Simulation summary

Calculations on ordered Bi2Te2Se0.5S0.5 [P2/m] (-2.25% axial strain in the [010] direction) with PBEsol0 yield a theoretical Eg of 1.4 eV. Calculations on MoPtAgAl [F-43m] with hybrid DFT (HSE06) yield a formation energy from the elements of 0.0 eV/atom. With MS-PBEl, we obtain for MgIrSn2 [Cmcm] an electronic DOS in a window of about ±0.2 eV centered on the Fermi energy of 0.279 states/eV per atom. With DFT-PBEsol, we obtain for Ca2LaPt2PdSn3 [Amm2] (remark: without LO-TO splitting) a highest phonon wavenumber at q = 0 (without LO–TO splitting) of 200 cm-1. With DFT (r2SCAN), we obtain for Mo4ZrSTe9 [Cm] an electronic DOS in a window of about ±0.4 eV centered on the Fermi energy of 0.321 states/eV per atom. With DFT (r2SCAN), we obtain for Pd6Se [R-3m] a V/N of 15 A^3/atom. With DFT-PBEsol, we obtain for Sn2Si5C [P3m1] an electronic DOS in a window of about ±0.2 eV centered on the Fermi energy of 0.288 states/eV per atom. With PET-OMat-S (machine-learned potential), we obtain for LaGa2 [P6/mmm] (-2% uniaxial strain along [1-100]) a strain energy per atom of 3.488 meV per atom and a σ_uniaxial (tensile > 0) of -2.318 GPa. With SevenNet-l3i5 (machine-learned potential), we obtain for Au7Co [Fm-3m] (remark: not the ground state) a compression modulus of 152 GPa. Calculations on Sc2CoAs [Amm2] with DFT (r2SCAN) yield a V/N of 17 A^3/atom. Calculations on C7H5NO5 [P-1] (ε_biax = +1.6% in the (100) plane, all other strains zero) with rVV10 yield a theoretical direct band gap of 2.381 eV. With DFT (LDA), we obtain for wurtzite ZnTe [P63mc] (-2% uniaxial strain along [11-20]) a hole effective mass (harmonic mean over directions) of 0.226 m_e, a strain energy per atom of 2.235 meV per atom and a σ_uniaxial (tensile > 0) of -1.295 GPa. Experimentally, unstrained ZnTe (F-43m) has a hole mass of 0.6 m_e (300 K). With r²SCAN+rVV10, we obtain for Ni2S3 [R-3] a formation energy from the elements of -0.5 eV/atom. Calculations on Pb4SbAsBr2 [I-4m2] (+1.5% biaxial strain in the (001) plane) with hybrid DFT (HSE06) (remark: doubtful: the gap is so narrow that the bands may be crossed or inverted) yield a theoretical direct band gap of 0.259 eV. Calculations on Nb3Si2 [P4/mbm] with DFT (r2SCAN) yield a unit-cell parameter a of 6.726 Å, a c-axis length of 3.503 Å, a theoretical density of 7.018 g/cm^3, an average nearest-neighbour interatomic distance of 2.535 Å, a shortest Nb–neighbor distance in the first coordination shell of 2.592 Å and a d_max from Nb to its first coordination shell of 2.685 Å. Calculations on Zr2FeSi2 [C2/m] (-1.5% uniaxial deformation along [001], cell otherwise fixed) with DFT-PBEsol yield a theoretical Eg of 0.0 eV. Calculations on YAlSi2 [P-3m1] with PBEsol+U yield an electronic DOS in a window of about ±0.2 eV centered on the Fermi energy of 0.276 states/eV per atom. Calculations on Hf2TaZrS8 [P3m1] with rSCAN yield an electronic DOS in a window of about ±0.4 eV centered on the Fermi energy of 0.245 states/eV per atom. Calculations on LiLa2FeO6 [R-3] (-1.5% axial strain in the [0001] direction) with DFT-PBEsol (remark: not the ground state) yield a hole effective mass (harmonic mean over directions) of 1.090 m_e, a maximum local spin moment of 2.273 Bohr magnetons, a strain energy per atom of 1.723 meV per atom and a σ_uniaxial (tensile > 0) of -3.177 GPa. Calculations on CdTiN2 [I-42d] with hybrid DFT (HSE06) yield an average electron effective mass of 0.63 m_e. Calculations on manganese aluminum [Pm-3m] with TM yield a theoretical Eg of 0.0 eV. Calculations on CaPb3 [Pm-3m] with DFT-PBEsol yield a unit-cell parameter a of 4.866 Å, a theoretical density of 9.534 g/cm^3, an average nearest-neighbour interatomic distance of 3.441 Å, a shortest Pb–neighbor distance in the first coordination shell of 3.441 Å and a d_max from Pb to its first coordination shell of 3.441 Å. In the lab, it shows a = 4.89 Å (L1_2). With DFT (LDA), we obtain for YPb2 [I41/amd] a lowest optical-branch frequency at the BZ center (negative for an imaginary mode) of 12.02 cm-1. With hybrid DFT (HSE06), we obtain for delafossite PdCoO2 (+2% axial strain in the [0001] direction) an electronic DOS in a window of about ±0.2 eV centered on the Fermi energy of 0.081 states/eV per atom, a strain energy per atom of 7.102 meV per atom and a σ_uniaxial (tensile > 0) of 11.13 GPa. With DFT (LDA), we obtain for Sc2CdGeO5 [P3m1] a theoretical direct band gap of 2.078 eV. Calculations on HfNb2WC4 [R3m] with HSE12s yield a theoretical Eg of 0.0 eV. With RPA@r²SCAN, we obtain for BiInTe3 [R3m] a formation energy from the elements of -0.3 eV/atom. With DFT (LDA), we obtain for CrAlF6 [Fm-3m] a theoretical Eg of 1.3 eV. With RPA@r²SCAN, we obtain for ordered SnS0.5Te0.5 [Amm2] a formation energy from the elements of -0.3 eV/atom. With SCAN+rVV10, we obtain for TiMnPt2 [P4/mmm] (remark: doubtful) a V/N of 14 A^3/atom. Calculations on Be4CdS5 [P3m1] with DFT (r2SCAN) yield a V/N of 16 A^3/atom. Calculations on Ti4Se3Te5 [Cm] with r²SCAN+rVV10 yield an electronic DOS in a window of about ±0.4 eV centered on the Fermi energy of 0.533 states/eV per atom.